First-principles data

- Cu₂GeSe₄ in I4̄2m: r2SCAN+rVV10 crystallographic density Dx 5.57 g/cm^3, ΔE vs. competing phases 63 meV atom⁻¹, atomization energy per atom 3.51 eV per atom, electronic density of states at the Fermi level N(EF) 0.81 per eV per atom